DFT results

At the harmonic transition-state theory on rev-vdW-DF2 level, the reaction Ru(C2H5)Cp(CO)2* → Ru(cyclo[CCHCHCHCH])(C2H5)(CO)2* + H* on Ru(0001) precovered with 5.0 O per nm² (1.59 nm² cell) (remark: this method missed its lab check on clean surfaces' barriers; may be too fast, as any rise to the separated fragments isn't counted) shows a 200 °C forward rate constant, log10(k/s⁻¹) of 8.5, a 300 °C forward rate constant, log10(k/s⁻¹) of 9.1 and a 400 °C forward rate constant, log10(k/s⁻¹) of 9.6.

At the harmonic transition-state theory on r2SCAN+rVV10//rev-vdW-DF2 level, the reaction Ni(EtCp)* → Ni(cyclo[C(CHCH3)CHCHCHCH])* + H* on Al-terminated NiAl(100) (remark: the same calculation in rev-vdW-DF2 missed its lab check on barriers) shows a 200 °C forward rate constant, log10(k/s⁻¹) of 4.5, a 300 °C forward rate constant, log10(k/s⁻¹) of 5.8, a 400 °C forward rate constant, log10(k/s⁻¹) of 6.7 and a log10(k_rev/s⁻¹) at 300 °C, per site at unit coverages of 3.0.

At the harmonic transition-state theory on rev-vdW-DF2 level, HCHO* → HCO* + H* on EtCp-precovered Rh(111) (1.9 EtCp/nm²) (1.57 nm² cell) (remark: this method missed its lab check on clean surfaces' barriers) shows a 200 °C forward rate constant, log10(k/s⁻¹) of 12.8, a 300 °C forward rate constant, log10(k/s⁻¹) of 12.8, a 400 °C forward rate constant, log10(k/s⁻¹) of 12.8 and a log10(k_rev/s⁻¹) at 300 °C, per site at unit coverages of 6.1.

According to harmonic transition-state theory on r2SCAN+rVV10//rev-vdW-DF2, the reaction PtCl2(CO)2* + Si* → PtCl(CO)2* + SiCl* on Si-terminated PtSi(011) (axes b < a < c) precovered with 15.8 Si per nm² (1.58 nm² cell) (remark: the same calculation in rev-vdW-DF2 missed its lab check on clean surfaces' barriers; the surface itself rearranges; an adsorbed state may be short-lived; the search may have missed a lower arrangement of the layer; a lower path, on which other bonds change too, may exist; the barrier may be too low, as DFT didn't follow the whole path; DFT didn't follow the whole path; may be too fast, as any rise to the separated fragments isn't counted; further bonds break past the saddle) has a log10 of the forward rate coefficient in s⁻¹ per surface site at 200 °C, for unit coverages of the reactants of 0.8, a log10 of the forward rate coefficient in s⁻¹ per surface site at 300 °C, for unit coverages of the reactants of 3.0 and a log10 of the forward rate coefficient in s⁻¹ per surface site at 400 °C, for unit coverages of the reactants of 4.5.

According to harmonic transition-state theory on r2SCAN+rVV10//rev-vdW-DF2, the reaction MoH2Cp2* → MoH2(Cp)* + (Cp)* on Mo(321) precovered with 1.8 (Cp) per nm² (1.67 nm² cell) (remark: the same calculation in rev-vdW-DF2 missed its lab check on clean surfaces' barriers; an adsorbate's ring lies on the surface, and has nearly left its metal; an adsorbed state may be short-lived; it may split as it lands; the barrier may be far too high, as the path may not begin at the reactant's lowest pose; may be too fast, as any rise to the separated fragments isn't counted) has a 200 °C forward rate constant, log10(k/s⁻¹) of 6.2, a 300 °C forward rate constant, log10(k/s⁻¹) of 7.3 and a 400 °C forward rate constant, log10(k/s⁻¹) of 8.0.

At the harmonic transition-state theory on RPBE//rev-vdW-DF2 level, the reaction Al(CH3)2F* → Al(CH3)2* + F* on Al-terminated Ni2Al3(10-11) shows a 200 °C forward rate constant, log10(k/s⁻¹) of 8.0, a 300 °C forward rate constant, log10(k/s⁻¹) of 8.9, a 400 °C forward rate constant, log10(k/s⁻¹) of 9.5, a log10(k_rev/s⁻¹) at 300 °C, per site at unit coverages of 10.8 and a reactive sticking coefficient at 300 °C (log10) of 0.0.

At the harmonic transition-state theory on RPBE//rev-vdW-DF2 level, Al(N(CH3)2)2(a) + ZrBr4(a) → Al(N(CH3)2)2Br(a) + ZrBr3(a) on Al-terminated D023-ZrAl3 (110) shows a log10 of the forward rate coefficient in s⁻¹ per surface site at 200 °C, for unit coverages of the reactants of 5.6, a log10 of the forward rate coefficient in s⁻¹ per surface site at 300 °C, for unit coverages of the reactants of 6.9, a log10 of the forward rate coefficient in s⁻¹ per surface site at 400 °C, for unit coverages of the reactants of 7.7 and a log10(k_rev/s⁻¹) at 300 °C, per site at unit coverages of 10.6.

According to harmonic transition-state theory on RPBE//rev-vdW-DF2, the reaction CH* → C* + H* on Ir(100) has a 200 °C forward rate constant, log10(k/s⁻¹) of 3.0, a 300 °C forward rate constant, log10(k/s⁻¹) of 4.9, a 400 °C forward rate constant, log10(k/s⁻¹) of 6.1 and a log10(k_rev/s⁻¹) at 300 °C, per site at unit coverages of 5.0.

At the harmonic transition-state theory on optB88-vdW//rev-vdW-DF2 level, the reaction cyclo[C(CHCH2)CHCHCHCH]* → cyclo[C(CHCH)CHCHCHCH]* + H* on Ni/Si-terminated NiSi(010) (axes b < a < c) (remark: the same calculation in rev-vdW-DF2 missed its lab check on barriers) shows a 200 °C forward rate constant, log10(k/s⁻¹) of -4.0, a 300 °C forward rate constant, log10(k/s⁻¹) of -1.0, a 400 °C forward rate constant, log10(k/s⁻¹) of 1.1 and a log10(k_rev/s⁻¹) at 300 °C, per site at unit coverages of 3.5.

According to harmonic transition-state theory on optB88-vdW//rev-vdW-DF2, the reaction Co(acac)3* → Co(CH3C(O)CC(CH3)O)(acac)2* + H* on Co/Si-terminated CoSi2(110) (acac: acetylacetonate) (remark: the same calculation in rev-vdW-DF2 missed its lab check on barriers) has a 200 °C forward rate constant, log10(k/s⁻¹) of 5.8, a 300 °C forward rate constant, log10(k/s⁻¹) of 7.1, a 400 °C forward rate constant, log10(k/s⁻¹) of 8.0, a log10(k_rev/s⁻¹) at 300 °C, per site at unit coverages of -3.7 and a reactive sticking coefficient at 300 °C (log10) of 0.0.

According to harmonic transition-state theory on rev-vdW-DF2, RuH2(PF3)4* + H* → RuH(PF3)4* + H2* on Al-terminated RuAl(100) with a H precoverage of 13.6 per nm² (1.61 nm² cell) (remark: this method missed its lab check on clean surfaces' barriers; an adsorbed state may be short-lived; it may split as it lands; may be too fast, as any rise to the separated fragments isn't counted) has a log10 of the forward rate coefficient in s⁻¹ per surface site at 200 °C, for unit coverages of the reactants of 10.6, a log10 of the forward rate coefficient in s⁻¹ per surface site at 300 °C, for unit coverages of the reactants of 11.0 and a log10 of the forward rate coefficient in s⁻¹ per surface site at 400 °C, for unit coverages of the reactants of 11.3.